First-principles data

Formula & Space group & System & Method & Remark & Result \\
\hline
solution-phase (water) cleavage of Si-H in cluster Si(CH$_3$)$_3$-H representing H-rich SiC or SiCO, by OH⁻ & - & 1 M etchant, 3 more waters treated explicitly, associative channel & ωB97M-V/C-PCM//B3LYP-D4 & this method missed its lab check & Gibbs energy of the reactant complex relative to the separated reactants (25 °C) 40.5 kJ/mol; Gibbs energy of the first transition state relative to the separated reactants (Si-O forms, 25 °C) 86.8 kJ/mol; Gibbs energy of the first intermediate relative to the separated reactants (adduct, 25 °C) 73.0 kJ/mol; Gibbs energy of the second transition state relative to the separated reactants (Si-H breaks, 25 °C) 84.8 kJ/mol; Gibbs energy of the second intermediate relative to the separated reactants (with the bond broken and a new group on the center, 25 °C) 30.7 kJ/mol; Gibbs energy of the product complex relative to the separated reactants (25 °C) -71.1 kJ/mol \\
amorphous InGaZnO$_4$ slab bearing 6.9 OH per square nanometer of surface & - & band of the Hf-O stretch of OH bonded to Ga and Hf (one mode per cell) at the reacting site after the step O-H* + HfCl4 → O-HfCl3* + HCl, simulation cell of 1.2 nm² & rev-vdW-DF2 & such values missed their lab check in r2SCAN+rVV10; one small patch, and a learned potential made the glass; the product may have lower forms & harmonic wavenumber 443 cm-1 \\
bixbyite In$_2$O$_3$ & - & Si$_{In}$-F$_{O}$ complex, charge +2, C1 symmetry, local vibrational mode: the highest of 5, mainly a stretch of O-Si & DFT-r2SCAN & its lab check passed, but had no case like this & isotope shift of the harmonic wavenumber (³⁰Si in place of ²⁸Si at the defect's Si) -9.5 cm-1; isotope shift of the harmonic wavenumber (¹⁸O in place of ¹⁶O at an O 1.67 Å from the defect's Si) -24.3 cm-1 \\
stepped Pt(100) surface with a single In adatom at a close-packed step & - & - & transition-state theory on r2SCAN+rVV10 & this method missed its lab check on barriers; the program warned about an electronic state; the prefactor is assumed, and may be tenfold off & rate per path of descending the step by exchange (25 °C) 0.0035 s⁻¹; rate per path of descending the step by exchange (100 °C) 3.7 s⁻¹; rate per path of descending the step by exchange (250 °C) 10000 s⁻¹; rate per path of descending the step by exchange (400 °C) 840000 s⁻¹ \\
pristine Cu$_2$O(111) & - & F atom (in C2F3O2; bonded to C; one of 3 alike) of reacted CF3COOH (split into C2F3O2 (on Cu) and H (on O)), 0.81 nm⁻² coverage & r2SCAN ΔSCF on r2SCAN+rVV10 geometries & its lab check passed, but had no case like this; another termination may be more stable; the surface is metastable, as it has a lower form; includes a rearrangement of the slab; other products may be lower; less sure, as electrons probably drifted into a level that the hole pulls down & core-level F 1s binding energy (from the vacuum level of the adsorbate-free surface, calibrated to one measured line) 692.84 eV \\
Ta$_3$N$_5$ & Cmcm, #63 & Mn$_{Ta}$ center, occupying 8f with 6 N neighbours at an average 2.09 Å & r2SCAN with HSE06 band edges & a lower state may be missing; less sure for a partly filled d or f shell; this method missed its lab check & transition level above valence band (-1/-2) 1.78 eV; transition level below conduction band (-1/-2) 0.49 eV \\
baddeleyite (ZrO$_2$) & - & Nb$_{Zr}$-N$_{O}$ complex, charge +1, spin 1/2, on the O site with 3 Zr at a mean 2.09 Å, about C1 symmetry, nucleus: O with 3 Zr at 2.06 to 2.15 Å, 2.82 Å from the atom with the most spin & r2SCAN on HSE06 geometries & this charge is never the stable one & quadrupole coupling eQVzz/h of ¹⁷O 0.66 MHz; net spin on the atom (in its Voronoi cell) 0.026 electrons \\
VN & P$\bar{6}$m2, #187 & solute Pd atoms, chemical potentials bounded by the elemental phases or spontaneous vacancy formation, competing compounds not considered & optB86b-vdW on r2SCAN geometries & the same calculation in r2SCAN missed its lab check; this route is in doubt & equilibrium activation energy of diffusion by V vacancies, from its most stable site (V-rich) 7.03 eV; equilibrium activation energy of diffusion by N vacancies, from its most stable site (V-rich) 5.02 eV; equilibrium activation energy of diffusion by V vacancies, from its most stable site (N-rich) 4.30 eV; equilibrium activation energy of diffusion by N vacancies, from its most stable site (N-rich) 13.22 eV \\
amorphous In-Ga oxide (In:Ga = 1:5) & - & O atom (bonded to 3 Ga; 2.87 Å from the defect) at interstitial H (charge -1; as H on metal; nearest metals Ga at 1.6 Å, Ga at 2.3 Å, Ga at 2.4 Å, Ga at 2.9 Å and In at 3.2 Å) & HSE06 on r2SCAN geometries & such values missed their lab check; a learned potential made the glass; usually not the lowest form at this charge & quadrupole coupling C_Q of ¹⁷O 6.46 MHz \\
Ta$_2$C & P$\bar{3}$m1, #164 & solute Li atoms, chemical potentials bounded by the elemental phases or spontaneous vacancy formation, competing compounds not considered & DFT-r2SCAN & not checked against measurements & equilibrium activation energy of diffusion as an interstitial, from its most stable site (Ta-rich) 3.35 eV; equilibrium activation energy of diffusion as an interstitial, from its most stable site (C-rich) 4.45 eV \\
YAl$_3$N$_4$ & Cm, #8 & Pd$_{Y}$ center, ordered alloy, chemical potentials referenced to the elemental phases & r2SCAN with HSE06 band edges & not checked against measurements & formation energy with Fermi level in mid gap 5.50 eV; most stable charge with Fermi level in mid gap 0.00 e \\
zinc-blende SiGe & - & Mn$_{i}$ center, an ordered alloy, charge +1, spin 2, about C3v symmetry, nucleus: Ge with 4 Si at 2.39 to 2.47 Å and 1 Mn at 2.83 Å, 2.83 Å from the atom with the most spin, mean of 3 alike & PBEsol on HSE06 geometries & - & net spin on the atom (in its Voronoi cell) 0.006 electrons \\
gaseous Cu(acac)(C2Me2) & - & name: (acetylacetonato)(2-butyne)copper & ωB97M-V//ωB97X-D3(BJ) & - & C 2p share of the orbital emptied by vertical ionization 52 %; O 2p share of the orbital emptied by vertical ionization 35 %; Cu 3d share of the orbital emptied by vertical ionization 8 %; root-mean-square radius of the orbital emptied by vertical ionization 1.9 Å \\
Ge–Ge bond oxidation in GeH(GeH$_3$)(OH)-GeH$_3$ (a germanium cluster model) by H$_2$SO$_5$ in aqueous solution & - & 3 additional explicit water molecules, 1 M preassociated etchant, stepwise oxidation & PBE0-D3(BJ)/SMD//B3LYP-D4 & this method missed its lab check; no saddle was found, so a constrained structure stands in for it & Gibbs energy of the first transition state relative to the separated reactants (Ge-O forms, 25 °C) 28.6 kJ/mol \\
aqueous Si(OH)$_3$-N(CH$_3$)SiH$_3$ + HF reaction (Si–N cleavage, SiCN cluster model) & - & 1 M etchant, 3 more waters treated explicitly, associative channel & r2SCAN-D4/SMD//B3LYP-D4 & this method missed its lab check & Gibbs energy of the reactant complex relative to the separated reactants (25 °C) 13.9 kJ/mol; Gibbs energy of the first transition state relative to the separated reactants (Si-F forms, 25 °C) 31.3 kJ/mol; Gibbs energy of the intermediate relative to the separated reactants (adduct, 25 °C) -18.4 kJ/mol; Gibbs energy of the second transition state relative to the separated reactants (Si-N breaks, 25 °C) -10.7 kJ/mol; Gibbs energy of the product complex relative to the separated reactants (25 °C) -47.6 kJ/mol \\
one-monolayer-thick SnS nanosheet adopting the SnS structure type & - & at -2% biaxial strain, in a form that is relaxed from a start with the two planes slid opposite ways, and the metals close together between the chalcogens, on the polar form's lattice & DFT (LDA) & not checked against measurements; the gap closes, so it's sensitive to the k-mesh; it has no polar well & energy relative to the polar form 521.20 meV per 4-atom cell \\
NbSi2 & P6222 & free-standing 1.76 nm thick (0001) film, 8 atomic layers, 300 K, current along [11-20] & DFT-r2SCAN & not checked against measurements & ballistic conductance per width (Fermi level shifted by -0.2 eV) 9.41 G₀/nm; ballistic conductance per width (Fermi level shifted by -0.1 eV) 9.20 G₀/nm; ballistic conductance per width (Fermi level shifted by +0.1 eV) 9.38 G₀/nm; ballistic conductance per width (Fermi level shifted by +0.2 eV) 8.76 G₀/nm \\
reaction TiCpCl3* → TiCpCl2* + Cl* on Al-terminated γ-TiAl(110) precovered with 3.7 CH3CH(CH2)CH3 per nm² & - & A = 1.37 nm² & RPBE//rev-vdW-DF2 & the barrier may be too high, as the path starts above the reactants' lowest state; the surface itself rearranges; the layer rearranges into a higher form than its reference, and a lower one may exist; may include a further rebuilding of the surface & energy of the transition state relative to the gas-phase reactant 2.32 eV \\
a bilayer of boron phosphide on WSSe (Se-W-S from the bottom) in AbA Bc stacking & - & sites lettered from the bottom, anions in capitals, strained to a common lattice & optB86b-vdW & not checked against measurements & electrostatic potential step (vacuum above minus below) -558.4 mV; interlayer shear mode of rigid layers 28.5 cm-1; interlayer breathing mode of rigid layers 56.8 cm-1 \\
Ni$_2$Si & Pnma, #62 & Re$_{i}$ center & PBEsol on r2SCAN geometries & not checked against measurements; it pushes an atom of Ni off its site & solution energy (against bulk Re) 4.10 eV \\
homogeneous gas reaction in which MoHCl$_3$ and AlH$_3$ swap ligands to yield MoH$_2$Cl$_2$ and AlH$_2$Cl & - & - & PW6B95-D3(BJ)//ωB97X-D3(BJ) & not checked against measurements & reaction enthalpy at 298 K -18.3 kJ/mol \\
Ga$_3$AlP$_4$ & P$\bar{4}$3m, #215 & As$_{i}$ center, ordered phase of the alloy & DFT-HSE06 & a lower state may be missing; the guest may have taken a host atom's site; this method missed its lab check & highest stable charge 1 e \\
aqueous cleavage of the Si-C bond of Si(OH)F2-CH2SiH3 (a cluster model of SiC or SiCO) by HF with H3O⁺ & - & associative mechanism, 3 additional explicit waters, preformed etchant complex at 1 mol/L & PBE0-D3(BJ)/SMD//B3LYP-D4 & this method missed its lab check; the change with temperature is unreliable & log10 of the Eyring rate per bond in s⁻¹ (80 °C, 1 mol/L of preassociated etchant) -10.7 \\
RuAl & Pm$\bar{3}$m, #221 & Mo substituting for Ru at the (110) antiphase boundary, R = 1/2[1$\bar{1}$1], after in-plane sliding away from the ideal structure & DFT-r2SCAN & - & relaxation volume (far from the fault) 5.0 Å³ \\